Computed values

## Fe<sub>8</sub>S<sub>4</sub>SeTe<sub>3</sub>, 2D form
SevenNet-0 (machine-learned potential) results
remark: doubtful: the cell and its end members may not have kept one structure
ΔE<sub>mix</sub> vs. isostructural 2D Fe<sub>2</sub>SSe and 2D Fe<sub>2</sub>STe: 1.594 meV/atom